With DFT-r2SCAN, we obtain for W at the Σ11 (332) symmetric tilt boundary about [1-10] in fcc Cu (substitutional at Cu site, 0.83 solute atoms/nm²) a shortest W-Cu contact of 2.54 angstrom, a Bader charge of the W solute of 0.59 e and a change in grain boundary normal expansion with respect to the clean boundary of 0.02 angstrom.